Calculated properties

HSE06 on r2SCAN geometries run on low-density a-InGaZnO4 (ρ = 4.75 g/cm³), In atom (bonded to 6 O; 3.96 Å from the defect) at an O vacancy (charge 0; the missing O was bonded to 1 In, 1 Ga and 2 Zn; nearest metals Zn at 2.1 Å, Ga at 2.2 Å, In at 2.3 Å, Zn at 2.4 Å and Zn at 3.0 Å) (remark: such values missed their lab check, which had only other elements; a learned potential made the glass) finished: quadrupole coupling C_Q of ¹¹⁵In = 166 MHz